{"formula": "bare β-Si₃N₄ (0001) surface", "case": "surface Si atom (bonded to 3 N, and to O of the adsorbate; 0.3 Å below the adsorbate-free surface's top heavy atom; Si-N 1.61 to 1.81 Å, Si-adsorbate O 1.78 Å) beside intact adsorbed CO2, coverage 0.67 × 10¹⁴ cm⁻²", "xc": "r2SCAN on r2SCAN+rVV10 geometries", "remark": "the surface is metastable, as it has a lower form", "Bader charge of Si (ground state) [e]": 3.07, "Bader charge of Si (with the core hole, counting its charge) [e]": 3.01}
{"formula": "amorphous SiO2 with 2.1 OSiMe3 and 2.1 OH per nm²", "case": "surface Si atom (bonded to O and 2 C, and to O of the adsorbate; 1.8 Å below the adsorbate-free surface's top heavy atom) beside reacted MeCHO (turned into C3H7O (with CH3 from the slab, on Si)), coverage 0.69 per nm²", "xc": "r2SCAN on r2SCAN+rVV10 geometries", "remark": "one small patch, and a learned potential made the glass; the surface is metastable, as it has a lower form; other products may be lower", "Bader charge of Si (ground state) [e]": 3.01, "Bader charge of Si (with the core hole, counting its charge) [e]": 2.60}